Computed values

HfZr3O8 [P1], Hf vacancy
functional: r2SCAN with HSE06 band edges
remark: further charges may be stable
unpaired electrons (charge +2): 0.00
unpaired electrons (charge +1): 1
unpaired electrons (charge 0): 0.00
unpaired electrons (charge -1): 1
unpaired electrons (charge -2): 0.00
unpaired electrons (charge -4): 0.00

KNbF₆ [P4₂/mcm], (102) slab, top layer F, then F and F, from the bulk band edges
functional: DFT-r2SCAN
electron affinity: 3.92 eV

La₉Ru₄In₅ [I4/mmm], (110) slab, top layer LaIn₃, then 4 La
functional: DFT-r2SCAN
work function: 3.63 eV

2H-WS2 [P63/mmc], vacancy of W next to a vacancy of W
functional: DFT-HSE06
binding energy (positive if they attract) (Fermi level at the valence band's top): 2.57 eV
binding energy (positive if they attract) (between neutral defects): 2.57 eV